[PET-MAD-S 1.6 (machine-learned potential)] CsHO [Cmc21]: average volume per atom = 18.3 Å³ per atom
[revM06] strontium scandium oxide Sr2Sc2O5 [C2/m]: calculated electronic band gap = 6.81 eV
[HSE06] Ga2At3 [I41/amd], -0.75% biaxial strain in the (110) plane (remark: doubtful): DOS near EF (about ±0.2 eV) = 0.107 states/eV per atom
[HSE06+D3(BJ)] TaS2 [R-3m]: average band velocity magnitude at EF = 6.811 10⁵ m/s
[PBEsol] Y4TeSe3F4 [Cm] (remark: doubtful): static dielectric constant = 18.3
[HSE06] YPdAuAg intermetallic [F222]: average volume per atom = 18.9 Å³ per atom
[HSE06] CaAg2Te2 [P-3m1]: heat of formation = -0.85 eV atom⁻¹
[HSE06] platinum nickel oxide PtNi3O6 [R3]: magnetic moment per atom = 0.00 Bohr magnetons per atom